First-principles data

formula & space group & system & method & remark & result \\
\hline
ReSTe & No. 186 & - & HSEsol & - & calculated band gap 0.0 eV \\
δ-WN & No. 187 & under an applied pressure of 4 GPa & PBE & without LO-TO splitting & highest zone-center phonon frequency 466 cm-1 \\
BeCu4O6 & R-3m & - & PBE & - & volume 12 Å³/atom \\
KRuMnAs$_2$ & No. 119 & - & PBE & - & density of states within about 0.2 eV of the Fermi level 0.473 states/eV per atom; spin polarisation near the Fermi level -48.23 %; largest spin moment on one atom 2.612 μB \\